First-principles data

r²SCAN gives an O atom (bonded to 2 Ga and 2 Zn; 3.63 Å from the defect) at interstitial H (charge -1; as a hydroxyl; nearest metals Zn at 2.4 Å, Zn at 2.5 Å, In at 2.7 Å, In at 2.8 Å and Ga at 3.2 Å) in a-InGaZnO₄ model prepared by cooling at 270 K/ps (remark: such values missed their lab check; a learned potential made the glass; metals trap two of the electrons, and in HSE06 such forms are almost never as stable as charge +1) an electric quadrupole coupling constant C_Q of the O-17 nucleus of -3.04 MHz and an asymmetry parameter of the nuclear quadrupole interaction of 0.43.